{"formula": "Sn₂MgO₃", "sg": "Pmn2₁", "xc": "DFT (r2SCAN)", "formation energy from the elements [eV/atom]": -1.69}
{"formula": "P2Se3", "sg": "C2/m", "xc": "PET-OMat-S+D3(BJ) (machine-learned potential)", "formation energy from the elements [eV/atom]": 0.02}
{"formula": "MnPt₅", "sg": "C2/m", "xc": "BLYP", "remark": "not the ground state; doubtful: it includes the strain energy of another functional's geometry", "formation energy from the elements [eV/atom]": -0.15}
{"formula": "RbIF", "sg": "I4/mmm", "xc": "DFT (r2SCAN)", "formation energy from the elements [eV/atom]": -1.99}
{"formula": "ZrTi2Ir2RhIn3", "sg": "Amm2", "xc": "r²SCAN+SOC", "remark": "doubtful: it includes the strain energy of another functional's geometry", "formation energy from the elements [eV/atom]": -0.64}
{"formula": "Sc₂TiNbGe₂", "sg": "P-4m2", "xc": "PET-OMAD-S (machine-learned potential)", "formation energy from the elements [eV/atom]": -0.75}
{"formula": "MnP-type VS", "xc": "MS-B86bl", "remark": "doubtful: it includes the strain energy of another functional's geometry", "formation energy from the elements [eV/atom]": -0.83, "expt.": "VS (B8, P63/mmc): formation enthalpy = -188 kJ/mol (298 K)"}
{"formula": "Sr2MgS3", "sg": "P-3m1", "xc": "PBEsol+D3(BJ)", "remark": "doubtful: it includes the strain energy of another functional's geometry", "formation energy from the elements [eV/atom]": -2.06}
{"formula": "Li₂AcBS₄", "sg": "I-42m", "xc": "PET-MAD-S 1.6 (machine-learned potential)", "formation energy from the elements [eV/atom]": -1.54}
{"formula": "CdHg₃Se₃S", "sg": "R3m", "xc": "DFT (r2SCAN)", "formation energy from the elements [eV/atom]": -0.35}
{"formula": "Rb₂CdPb", "sg": "Cmcm", "xc": "DFT (PBEsol)", "formation energy from the elements [eV/atom]": -0.15}
{"formula": "YIrBi", "sg": "P-62m", "xc": "vdW-DF-cx", "remark": "doubtful: it includes the strain energy of another functional's geometry", "formation energy from the elements [eV/atom]": -0.61}
{"formula": "Mg3CuZn2CdSi2", "sg": "Amm2", "xc": "rSCAN", "remark": "doubtful: it includes the strain energy of another functional's geometry", "formation energy from the elements [eV/atom]": -0.04}
{"formula": "CdHg₄ZnS₆", "sg": "Cm", "xc": "hybrid DFT (HSE06)", "formation energy from the elements [eV/atom]": -0.45}
{"formula": "MnCo4Ge6", "sg": "I-42m", "xc": "DFT (PBEsol)", "formation energy from the elements [eV/atom]": -0.20}
{"formula": "Cr2GaC", "sg": "R-3m", "xc": "hybrid DFT (HSE06)", "remark": "doubtful: it includes the strain energy of another functional's geometry", "formation energy from the elements [eV/atom]": 0.21}
{"formula": "MgY4In3", "sg": "I4/mmm", "xc": "DFT (r2SCAN)", "formation energy from the elements [eV/atom]": -0.54}
{"formula": "Ta₂WSn", "sg": "Ama2", "xc": "MACE-MPA-0 (machine-learned potential)", "formation energy from the elements [eV/atom]": 0.01}
{"formula": "Ba₄CoNi₃Ga₈", "sg": "Cm", "xc": "DFT (r2SCAN)", "formation energy from the elements [eV/atom]": -0.42}
{"formula": "Cs₂OsCl₅Br", "sg": "I4mm", "xc": "DFT (r2SCAN)", "formation energy from the elements [eV/atom]": -1.45}
{"formula": "Ga5P3As2", "sg": "Imm2", "xc": "hybrid DFT (HSE06)", "formation energy from the elements [eV/atom]": -0.49}
{"formula": "Ti₃Ta₂NbGe₄", "sg": "Amm2", "xc": "AM05", "remark": "doubtful: it includes the strain energy of another functional's geometry", "formation energy from the elements [eV/atom]": -0.64}
{"formula": "CdBiO₃", "sg": "R3", "xc": "revTPSS", "remark": "doubtful: it includes the strain energy of another functional's geometry", "formation energy from the elements [eV/atom]": -1.05}
{"formula": "La₂Pd₂SiAs", "sg": "P-6m2", "xc": "optPBE-vdW", "remark": "doubtful: it includes the strain energy of another functional's geometry", "formation energy from the elements [eV/atom]": -1.08}